{"formula": "orthorhombic gadolinium nickelate", "xc": "r2SCAN+DMFT at 600 K, paramagnetic, with an assumed rate for phonons", "electrical resistivity at 600 K from dynamical mean-field theory [μΩ-cm]": 203}
{"formula": "Cr1 O5 W1", "sg": "P4/n", "xc": "r2SCAN+U, with HSE06's ε∞", "static k value": 44}
{"formula": "half-Heusler LiCaP", "sg": "F-43m", "xc": "r2SCAN", "shear modulus [GPa]": 21, "E [GPa]": 54}
{"formula": "Fe7 Te6", "sg": "Cmm2", "xc": "r2SCAN", "calculated band gap [eV]": 0.0}
{"formula": "Bi5 Ge3 O30 Pd2 Sb5", "sg": "P312", "xc": "r2SCAN+rVV10", "bulk modulus B [GPa]": 160}
{"formula": "Li1 N6 Ta1 Zr3", "sg": "C2", "xc": "Meep, on r2SCAN with the gap of HSE06", "extinction ratio of the wire grid at 248 nm [dB]": 55.8}
{"formula": "As1 B1 Ca16 N32 Si14", "sg": "P2", "xc": "MPB, on r2SCAN with the gap of HSE06", "shortest wavelength with anomalous dispersion in a waveguide [nm]": 572}
{"formula": "Be2 Fe2 Ga1 Ni1", "sg": "P4/mmm", "xc": "r2SCAN", "bulk modulus B [GPa]": 153}
{"formula": "Cu1 Ga1 Ge4 Ni4 Ti5", "sg": "R3m", "xc": "Slack's formula on r2SCAN's elastic constants", "lattice thermal conductivity at 300 K from the Slack model [W/(m·K)]": 13.0}
{"formula": "Cs1 Cu3 Se3", "sg": "P63/mcm", "case": "(10-13) face", "xc": "r2SCAN+rVV10", "remark": "perhaps lowered by a distortion", "specific surface energy [J m⁻²]": 0.2}
{"formula": "Mg3 Ni1 O4", "sg": "Pm-3m", "case": "temperature: 300", "xc": "Boltzmann equation in the hybrid HSE06", "remark": "without scattering by spins", "average κL at 300 K (HSE06, BTE) [W/(m·K)]": 38.77, "smallest eigenvalue of the HSE06 κl tensor at 300 K [W/(m·K)]": 38.8, "max-to-min anisotropy ratio of the phonon thermal conductivity at 300 K from HSE06 BTE calculations": 1.00}
{"formula": "Cu1 La1 O3", "sg": "P21/c", "xc": "r2SCAN+U", "crystal density [g/cc]": 5.96, "decomposition energy (negative if stable) [meV/atom]": 38}
{"formula": "ZnMn3O7", "sg": "R-3", "xc": "r2SCAN", "shear modulus [GPa]": 51, "E [GPa]": 134}
{"formula": "Ba4Y3AgAl4O15", "sg": "P3m1", "xc": "HSE06", "calculated band gap [eV]": 4.5}
{"formula": "C2 K1 N7 Na4", "sg": "C2/m", "xc": "HSE06", "calculated band gap [eV]": 4.3}
{"formula": "O3 Pd1 Zn1", "sg": "C2/m", "case": "(001) face", "xc": "r2SCAN+rVV10", "specific surface energy [J m⁻²]": 1.4}
{"formula": "GaIrSe3", "sg": "R3m", "xc": "r2SCAN+D4", "shear modulus [GPa]": 27, "E [GPa]": 68}
{"formula": "MgCuSn", "sg": "F-43m", "case": "(110) surface", "xc": "r2SCAN", "specific surface energy [J m⁻²]": 1.0}
{"formula": "hexagonal perovskite Ba5Nb4O15", "xc": "r2SCAN", "bulk modulus B [GPa]": 122}
{"formula": "half-Heusler LuPtSb", "sg": "F-43m", "xc": "HSE06", "calculated smallest direct gap [eV]": 0.42}
{"formula": "Al5 Co6 Si1", "sg": "Cmmm", "xc": "r2SCAN", "E_form [eV atom⁻¹]": -0.5}
{"formula": "C18 La5 Sr4", "sg": "P4/mmm", "xc": "r2SCAN", "ρλ figure of merit [10⁻¹⁶ Ω m²]": 23.1, "product of bulk resistivity and mean free path along the most favourable axis [10⁻¹⁶ Ω m²]": 14.9, "ρλ along the worst axis [10⁻¹⁶ Ω m²]": 32.0, "current spin polarisation (positive for majority spin) [%]": 0.00}
{"formula": "TaNiB2", "sg": "Pnma", "xc": "r2SCAN", "bulk modulus B [GPa]": 302}
{"formula": "C6 Mo1 Sc1 Ti2 W2", "sg": "R3m", "xc": "r2SCAN", "resistivity ρ at 300 K [μΩ-cm]": 120}
{"formula": "orthorhombic zinc tin nitride", "sg": "Pna21", "case": "temperature: 300, grain: 20", "xc": "Boltzmann equation in r2SCAN", "κl,avg (300 K, phonon BTE, r2SCAN) [W/(m·K)]": 45.62, "lattice thermal conductivity along the least conductive direction at 300 K (BTE, r2SCAN) [W/(m·K)]": 44.58, "lattice thermal conductivity anisotropy ratio κ_max/κ_min at 300 K (BTE, r2SCAN)": 1.05, "r2SCAN Boltzmann-equation mean phonon linewidth relative to frequency at 300 K [%]": 0.40, "Wigner coherence term as a fraction of the total lattice thermal conductivity at 300 K (r2SCAN, Boltzmann transport) [%]": 0.00, "mean phonon thermal conductivity κph at 300 K and 20 nm grain size calculated with the r2SCAN functional [W/(m·K)]": 7.3}
{"formula": "Al2 Pd1 Te4", "sg": "I4/m", "xc": "HSE06+D3", "cell volume per atom [A^3/atom]": 27}
{"formula": "Li2 Mg1 Se2", "sg": "P42/nmc", "xc": "r2SCAN+rVV10", "crystal density [g/cc]": 3.10, "decomposition energy (negative if stable) [meV/atom]": 58, "E_coh per atom [eV atom⁻¹]": 3.48}
{"formula": "Mg1 Pt1 Sc1", "sg": "Cmcm", "xc": "r2SCAN", "crystal density [g/cc]": 7.85, "E_coh per atom [eV atom⁻¹]": 4.75, "density of states at the Fermi level [per eV per atom]": 0.612}
{"formula": "Br5 Ga3 O1", "sg": "P-1", "xc": "r2SCAN+rVV10", "net magnetization [μB per atom]": 0.0}
{"formula": "monazite-type anhydrous calcium sulfate", "sg": "P21/c", "xc": "r2SCAN+rVV10", "net magnetization [μB per atom]": 0.0}
{"formula": "YbO", "sg": "Fm-3m", "case": "temperature: 600", "xc": "HSE06", "lattice part of the thermal conductivity parallel to c at 600 K (Boltzmann transport theory, HSE06 hybrid DFT) [W/(m·K)]": 5.17}
{"formula": "ScAl7N8", "sg": "Cm", "xc": "r2SCAN", "E_form [eV atom⁻¹]": -1.6}